Simulation summary

Within MACE-MPA-0 (machine-learned potential), the (110) surface plane of Ir$_{8}$Nb [I4/mmm] (11.6 Å thin film) is found to have a surface energy of 2.55 J/m². Within PET-OMat-S (machine-learned potential), Sc$_{4}$TeSe [Cmcm] is found to have a volume of 21.4 Å³ per atom. The (100) surface plane of InCaO$_{2}$Cl [C2/m] (21.6 Å thin film) was studied in HSE06 hybrid DFT, where its electron affinity equals 3.86 eV. GaZn$_{7}$Ag$_{3}$Sr$_{3}$ [P1] (distant dopant pair) was studied in HSE06 hybrid DFT (remark: doubtful: it includes the strain energy of another functional's geometry), where its interaction energy of the pair (negative for attraction) equals 0.033 eV. Within r2SCAN meta-GGA, AlInBSb$_{3}$ [Cm] is found to have a mean distance from In to its 4 nearest neighbours of 2.758 Å. Measurements on undoped GeSe2 (amorphous) find an optical gap of 2.2 eV (optical absorption). A substitutional bismuth impurity at the selenium site in GeSe$_{2}$ [I-42d] (1 of 32 replaced) was studied in r2SCAN+rVV10, where its calculated widest gap near the Fermi level equals 0.737 eV and its calculated gap between filled and empty levels equals 0.737 eV. A neutral molybdenum-on-vanadium antisite defect in Mo$_{4}$VGe$_{3}$ [C2/c] (supercell of 32 atoms) was studied in BEEF-vdW, where its density of states within about 0.4 eV of the Fermi level equals 0.638 states/eV per atom. Within DFT (PBEsol), a (001)-cut slab of Co$_{3}$Fe$_{4}$ (~10 Å thick ({100} of the parent cubic lattice), outermost Fe replaced by Mn) is found to have a net magnetic moment of 2.63 μB per atom. Within r2SCAN meta-GGA, a neutral oxygen vacancy defect (site 1 of 3) in Zn$_{3}$Mg$_{4}$O$_{7}$ [R3] (28-atom host supercell, chemical potentials taken from the elemental phases) is found to have a formation energy of 6.03 eV. A substitutional oxygen impurity at the sulfur site (6-fold site) in HfBaS$_{3}$ [Cmmm] (1 of 18 replaced) was studied in r2SCAN+D3(BJ), where its substitution energy equals -2.52 eV. Ni substituting for Sn in L12 Pt3Sn [Pm-3m] (1 in 8) was studied in r2SCAN meta-GGA, where its lattice constant a equals 4.005 Å, its mean distance from the doped site to its 12 nearest neighbours equals 2.783 Å and its change in volume per atom equals -1.475 %. A neutral barium vacancy defect in double perovskite IrLuBa$_{2}$O$_{6}$ (supercell of 30 atoms) was studied in DFT (PBEsol), where its density of states within about 0.4 eV of the Fermi level equals 0.454 states/eV per atom, its spin polarisation near the Fermi level equals -0.26 %, its net spin moment of the cell equals 6.382 μB and its largest spin moment on one atom equals 0.963 μB. Within HSE06 hybrid DFT, a (001)-cut slab of AlNi$_{4}$ (approx. thickness 7 Å, In instead of the outermost Al) (remark: doubtful: the cells may be in different spin or electronic states, so their differences needn't come from the stated change) is found to have a density of states within about 0.2 eV of the Fermi level of 0.271 states/eV per atom, a spin polarisation near the Fermi level of 14.93 % and a largest spin moment on one atom of 0.859 μB. Within HSE06 hybrid DFT, the (10-10) surface of La4AgZn2Al [R-3m] (4.6 Å film) (remark: doubtful: it includes the strain energy of another functional's geometry) is found to have a surface energy of 0.92 J/m². A substitutional iodine impurity at the tellurium site in SnY$_{3}$Te$_{2}$ [Immm] (10% I doping) was studied in r2SCAN+SOC, where its density of states within about 0.4 eV of the Fermi level equals 0.370 states/eV per atom. Zn$_{3}$Cd$_{2}$S$_{2}$Se$_{3}$ [R3m] was studied in Stillinger-Weber (force field), where its volume equals 23.5 Å³ per atom.